At the PBE+D3 level, Sn3Lu5 [No. 193] shows a formation energy from the elements of -0.69 eV per atom.

According to vdW-DF-cx, Pd2LaAs2 [No. 139] has a formation energy from the elements of -0.93 eV per atom.

At the DFT (PBEsol) level, CsOH [Cmc21] shows a formation energy from the elements of -1.36 eV per atom. In experiments on CsOH (Cmcm), the formation enthalpy is -97.2 kcal/mol (298 K).

At the r²SCAN0 level, WNa3O4Cl [No. 129] shows a formation energy from the elements of -2.25 eV per atom.